{"formula": "KNaSb₂Sn", "sg": "I4̄m2, no. 119", "xc": "r2SCAN+rVV10", "enthalpy of formation [eV per atom]": -0.38}
{"formula": "CsF₆P", "sg": "Fm3̄m, no. 225", "xc": "r2SCAN0", "enthalpy of formation [eV per atom]": -3.11}